Calculated properties

Ag₂Hg₄InGaSe₈ (Pm) by HSE06 hybrid DFT (remark: doubtful: it includes the strain energy of another functional's geometry) → mixing energy relative to AgHg₂InSe₄ and AgHg₂GaSe₄ in the Ama2 structure 2.451 meV per atom